Computed values

r2SCAN-D4//ωB97X-D3(BJ) run on gas-phase dissociative ionization e⁻ + GaMe(OMe) → Ga(OMe) + CH3⁺ + 2 e⁻ (remark: not checked against measurements) finished: thermochemical threshold E_th(0 K) = 11.06 eV
ωB97M-V//ωB97X-D3(BJ) run on gaseous IF2, name: iodine difluoride finished: energy of the optimised cation relative to the vertically ionised molecule = -1.34 eV, energy change on structural relaxation of the anion after vertical electron attachment = -0.57 eV
r2SCAN + Boltzmann transport with a constant mean free path run on HfOsSi in P-62m, structure optimized with r2SCAN (remark: this method missed its lab check; a component's sign depends on the scattering that is assumed; so anisotropic that a polycrystal's value can lie far from the mean) finished: normal Hall coefficient at 295 K (low field along a, negative for n-type conduction) = -2.46 ×10⁻¹⁰ m³/C, initial slope dρ_H/dB of the ordinary Hall resistivity at 295 K for B ∥ c (negative if electron-like) = -12.6 ×10⁻¹⁰ m³/C, ordinary ⟨R_H⟩ (295 K, B → 0, orientation average) = -5.84 ×10⁻¹⁰ m³/C
DFT-r2SCAN run on V_O + N near the interface of a-SiO2 on a-InGaZnO4, distance from interface 1 into the amorphous InGaZnO4: 2.2 Å (remark: one site in one model; a metastable level in HSE06; the glass itself may hold the carrier; includes a wider rearrangement of the stack; the same calculation in HSE06 missed its lab check) finished: defect level (+2/+1) above E_V of a-InGaZnO4 = 1.45 eV, defect level (+1/0) above E_V of a-InGaZnO4 = 0.44 eV
DFT-r2SCAN run on interstitial carbon near the 4H-SiC(1-100)/SiO2 interface, 3.9 Å into the 4H-SiC from interface 1, bonded to 1 C + 2 Si at charge +2, bonded to 1 C + 3 Si at charge -2 (remark: one site in one model; the same calculation in HSE06 missed its lab check) finished: (+2/+1) charge transition level above the VBM of 4H-SiC = 0.47 eV, (+1/0) charge transition level above the VBM of 4H-SiC = 1.15 eV, (0/-1) charge transition level above the VBM of 4H-SiC = 2.00 eV, (-1/-2) charge transition level above the VBM of 4H-SiC = 2.47 eV
DFT-PBEsol run on tungsten in Im-3m, interstitial oxygen atom at the 1/2⟨111⟩ edge dislocation, dislocation with b = 1/2⟨111⟩ lying along ⟨112⟩ in the (110) slip plane, defect–image distance 7.7 Å along the line (remark: the same calculation in r2SCAN missed its lab check) finished: E_b to the dislocation, positive if attractive = 2.80 eV
DFT (LDA) run on perovskite SmScO3, stress-free, space group Pnma, pseudocubic axes a ≤ b ≤ c (remark: not checked against measurements) finished: average cation–anion–cation bond angle between linked octahedra = 143.2 degrees, max(abs(α − 90°), abs(β − 90°), abs(γ − 90°)) = 2.7 degrees
r2SCAN with semicore states run on amorphous In-Ga-Zn oxide (In:Ga:Zn = 5:1:6), In atom (bonded to 6 O at 2.13 to 2.27 Å) (the higher in coupling of 2 such), defect-free, quenched sample 1 (remark: such values missed their lab check, which had only other elements; a learned potential made the glass) finished: ¹¹⁵In quadrupolar coupling constant C_Q = 80 MHz
transition-state theory on optB88-vdW//r2SCAN+rVV10 run on TiN(100) (clean surface), reaction [C4H7O]* + Mo(PhEt)2 → [C4H7O]Mo(PhEt)* + PhEt (Mo(PhEt)2 = bis(ethylbenzene)molybdenum) at a full inhibitor layer of butanal (bound by butanal → C4H7O* + ½ H2; 5.6 per nm²), in-plane cell area 1.78 nm², pressure of the gas 10 Pa (remark: not checked against measurements; a higher saddle may lie on the way; from a constrained structure, not a true saddle; its electronic state is in doubt; with estimated vibrations) finished: Arrhenius activation energy E_a with the adsorbed state as initial state, T = 250 °C = 4.64 eV, lg(k/s⁻¹) for the reaction starting from the adsorbed state, 250 °C = -31.9, log10 of the reverse rate constant in s⁻¹ at 250 °C = -4.1
PBEsol on r2SCAN geometries run on chlorinated monoclinic HfO2(-111), with 2.3 terminal Cl and 6.9 bridging Cl per nm², recoil ejection of Cl from the surface, kick along the outward normal to the Cl atom, which has 2 Cl-Hf bonds to the surface and lies 0.69 Å below the highest atom, 1.31 nm² cell at 0 K (remark: not checked against measurements) finished: frozen-geometry removal energy E_rem of neutral Cl = 5.55 eV
CCSD(T)//ωB97X-D3(BJ) run on reaction FeI3(g) + e⁻ → FeI2(g) + I⁻(g) (remark: not checked against measurements; some of this molecule's thresholds have a large triples correction) finished: thermochemical threshold E_th(0 K) = -1.60 eV
r2SCAN+rVV10//rev-vdW-DF2 run on elementary step CH3CH2I* → CH2CH2I* + H* on CH2CHCH2-covered Mo(110) with 2.7 preadsorbed CH2CHCH2 per nm², 1.12 nm² of surface per periodic cell (remark: the same calculation in rev-vdW-DF2 missed its lab check on clean surfaces' barriers; the barrier may be too high, as the path starts above the reactants' lowest state; the saddle is mainly another motion than the bond's breaking; further bonds break past the saddle) finished: reaction barrier measured from the adsorbed reactant = 0.38 eV, activation barrier for the back reaction starting from separately adsorbed products = 0.41 eV